Calculated properties

When a neutral Al vacancy in SrAlNbO5 (space group C2/c) (32-atom cell) is calculated with r²SCAN (remark: doubtful), the calculated gap between the highest occupied and lowest unoccupied levels is 0.272 eV.
We ran r²SCAN+D3(BJ)-ATM on Te substituting for Be in orthorhombic BeSiN2 (space group Pna21) (1 in 8) and found that its calculated gap between the highest occupied and lowest unoccupied levels is 1.443 eV.
When a neutral missing indium atom (VIn) (site 1 of 2) in In$_2$Al$_2$BAs$_5$ (space group R3m) (40-atom cell) is calculated with HSE06, the calculated gap between the highest occupied and lowest unoccupied levels is 0.000 eV.
When oxygen-site hydrogen (HO) (site 1 of 2) in Sr$_2$MnAsO$_6$ (space group I4/m) (1 in 24) is calculated with N12, the calculated gap between the highest occupied and lowest unoccupied levels is 0.000 eV.
When BaIrAlO6 (space group P312) is calculated with AM05, the calculated gap between the highest occupied and lowest unoccupied levels is 0.000 eV.
We ran optB88-vdW on a neutral missing antimony atom (VSb) in K$_4$Ag$_2$SbBi (space group Amm2) (32-atom cell) and found that its calculated gap between the highest occupied and lowest unoccupied levels is 0.000 eV.
When Bi substituting for S (site 3 of 4) in Hf3PtS8 (space group C2/m) (1 in 24) is calculated with rVV10, the calculated gap between the highest occupied and lowest unoccupied levels is 0.000 eV.
We ran PBEsol+D3 on phosphorus-site arsenic (AsP) (site 2 of 4) in In$_5$AlP$_4$Sb$_2$ (space group P1) (1 in 8) and found that its calculated gap between the highest occupied and lowest unoccupied levels is 0.145 eV.
When In$_3$Al$_4$As$_4$Sb$_3$ (space group P1) is calculated with r²SCAN, the calculated gap between the highest occupied and lowest unoccupied levels is 0.046 eV.
When a neutral missing arsenic atom (VAs) (site 4 of 6) in In$_4$Al$_3$PAs$_6$ (space group R3m) (42-atom cell) is calculated with r²SCAN, the calculated gap between the highest occupied and lowest unoccupied levels is 0.000 eV.
We ran rVV10 on a neutral missing tin atom (VSn) (site 2 of 2) in HfZrSn$_2$S$_8$ (space group P2/m) (24-atom cell) and found that its calculated gap between the highest occupied and lowest unoccupied levels is 0.000 eV.
When a neutral missing strontium atom (VSr) in SrZnSbF (space group P4/nmm) (32-atom cell) is calculated with r²SCAN+D3(BJ)-ATM, the calculated gap between the highest occupied and lowest unoccupied levels is 0.000 eV.
We ran r²SCAN+D3(BJ)-ATM on CsRbCdHgSb$_2$ (space group P3m1) and found that its calculated gap between the highest occupied and lowest unoccupied levels is 0.000 eV.
When In$_2$Ga$_2$AlSb$_5$ (space group I$\bar{4}$m2) is calculated with N12, the calculated gap between the highest occupied and lowest unoccupied levels is 0.000 eV.
We ran TM on P substituting for Sn (site 1 of 2) in CsRbMgSn (space group Amm2) (1 in 8) and found that its calculated gap between the highest occupied and lowest unoccupied levels is 0.000 eV.
We ran HSE06 on Chevrel-phase Mo$_3$Te$_4$ (remark: doubtful) and found that its calculated gap between the highest occupied and lowest unoccupied levels is 0.135 eV.